Relaxed structures from a DFT study of a free-standing 0.77 nm diameter [111] nanowire of Nb3Al (Pm-3n); 24 atoms per repeat

They can include metastable forms, forms that only their symmetry keeps from distorting, and reference structures, such as a clean host or a free molecule. Many lattices were held, and may come from another functional.

A wire (6 Al and 18 Nb atoms), relaxed in PBEsol:
24
Lattice="9.0151 0 0 0 18.5 0 0 -9.25 16.0215" pbc="T F F"
Nb 3.666 3.31 5.003
Nb 3.847 5.94 5.003
Al 6.103 4.593 5.631
Al 1.41 4.657 5.631
Nb 5.259 2.189 6.604
Nb 8.315 2.952 6.559
Nb 8.213 6.298 6.559
Nb 2.254 7.061 6.604
Nb 2.203 2.531 7.288
Nb 5.31 6.719 7.288
Nb 3.756 4.625 7.501
Nb 6.761 4.183 8.266
Nb 0.751 5.067 8.266
Nb 6.852 1.363 8.376
Nb 0.661 7.887 8.376
Al 4.415 2.548 9.173
Al 0.093 2.58 9.228
Al 3.098 6.702 9.173
Al 7.42 6.67 9.228
Nb 2.304 4.204 10.186
Nb 5.208 5.046 10.186
Nb 6.671 2.678 10.653
Nb 0.842 6.572 10.653
Nb 8.264 4.625 10.823

A wire (6 Al and 18 Nb atoms), relaxed in r2SCAN:
24
Lattice="9.0151 0 0 0 18.5 0 0 -9.25 16.0215" pbc="T F F"
Nb 3.652 3.29 4.979
Nb 3.861 5.96 4.979
Al 6.096 4.585 5.639
Al 1.417 4.665 5.639
Nb 8.332 2.902 6.532
Nb 8.196 6.348 6.532
Nb 5.259 2.149 6.581
Nb 2.254 7.101 6.581
Nb 2.186 2.483 7.258
Nb 5.327 6.767 7.258
Nb 3.756 4.625 7.476
Nb 6.761 4.162 8.278
Nb 0.751 5.088 8.278
Nb 6.866 1.332 8.37
Nb 0.647 7.918 8.37
Al 0.086 2.591 9.231
Al 4.422 2.552 9.162
Al 3.091 6.698 9.162
Al 7.427 6.659 9.231
Nb 2.322 4.206 10.242
Nb 5.191 5.044 10.242
Nb 6.657 2.667 10.683
Nb 0.855 6.583 10.682
Nb 8.264 4.625 10.87

A wire (6 Al and 18 Nb atoms, net moment 4.4 μB), relaxed in r2SCAN:
24
Lattice="9.0151 0 0 0 18.5 0 0 -9.25 16.0215" pbc="T F F"
Nb 3.648 3.295 4.969
Nb 3.865 5.955 4.969
Al 6.106 4.585 5.638
Al 1.407 4.665 5.638
Nb 8.329 2.863 6.547
Nb 8.198 6.387 6.548
Nb 5.259 2.145 6.579
Nb 2.254 7.105 6.579
Nb 2.188 2.477 7.216
Nb 5.324 6.773 7.216
Nb 3.756 4.625 7.474
Nb 6.761 4.16 8.279
Nb 0.751 5.09 8.279
Nb 6.87 1.326 8.38
Nb 0.643 7.924 8.38
Al 0.096 2.59 9.232
Al 4.412 2.55 9.162
Al 3.101 6.7 9.162
Al 7.417 6.66 9.232
Nb 2.319 4.239 10.268
Nb 5.193 5.011 10.268
Nb 6.653 2.656 10.683
Nb 0.86 6.594 10.683
Nb 8.264 4.625 10.874
